Simulation summary

| crystal | symmetry | functional | volume [Å³/atom] |
|---|---|---|---|
| orthorhombic BaY$_2$MgO$_5$ | Immm, no. 71 | r2SCAN | 14 |
| orthorhombic SrMgSi | Pnma, no. 62 | PBE | 25 |